Within LAK, In4BP5 [Cm] is found to have a theoretical smallest direct gap of 1.141 eV.
InAl5N6 [P3m1] was studied in GGA-PBEsol, where its theoretical smallest direct gap equals 1.433 eV.
Within PBEsol0, titanium dioxide-II [Pbcn] (-0.5% [001] uniaxial strain) is found to have a theoretical smallest direct gap of 5.018 eV. Measurements on unstrained TiO2 (anatase, I41/amd) find a smallest direct gap of 3.5 eV.
Within GW (G0W0 from PBE), wurtzite aluminum antimonide (pressure: 0.5 GPa) is found to have a theoretical smallest direct gap of 1.595 eV. As measured, AlSb (cubic) at ambient pressure has a smallest direct gap of 2.3 eV (4.2 K, at the Γ point).
Within PBE0, ordered Hf0.5Ti0.5O2 [I-4m2] is found to have a theoretical smallest direct gap of 4.646 eV.
Within SCAN, SnZnO2 [P4/nmm] is found to have a theoretical smallest direct gap of 1.698 eV.
In3Ga2Al3N8 [P3m1] (uniaxial ε_[11-20] = +2.4%, ε_⊥ = 0) was studied in GGA-PBE, where its theoretical smallest direct gap equals 0.474 eV.
Within vdW-DF-C09, SrCaSn2O6 [I-42m] is found to have a theoretical smallest direct gap of 1.891 eV.
Cs6S2ICl [P-6m2] was studied in mBJ, where its theoretical smallest direct gap equals 3.968 eV.
rock-salt CsBr [Fm-3m] was studied in GW (G0W0 from PBE), where its theoretical smallest direct gap equals 6.710 eV. When CsBr (CsCl type, Pm-3m) is measured, the band gap is 7.3 eV (mostly low-temperature values).
Within GGA-PBEsol, WMoO6 [Imma] (+5.4% shear strain between [010] and [001]) is found to have a theoretical smallest direct gap of 0.168 eV.
Ce3HfO8 [P4/mmm] was studied in r2SCAN0, where its theoretical smallest direct gap equals 4.472 eV.
Within HSE06@PBE, Mg2SiGeO6 [Cm] (+3.38% shear strain between [010] and [100]) is found to have a theoretical smallest direct gap of 5.276 eV.
Within HSE06@PBE, YAH (yttrium orthoaluminate) is found to have a theoretical smallest direct gap of 5.766 eV.
Within GGA-PBE, PbHfS3 [Pm-3m] (on the lattice of PbVS3) is found to have a theoretical smallest direct gap of 0.822 eV.
Within r2SCAN meta-GGA, Pb2HfTiO6 [Fm-3m] is found to have a theoretical smallest direct gap of 2.954 eV.